Computed values

* PtAgSnSb [Pmn21, orthorhombic], in the unit cell of CoAgSnSb: PBE electronic density of states near the Fermi level (within about 0.2 eV) 0.449 states/eV per atom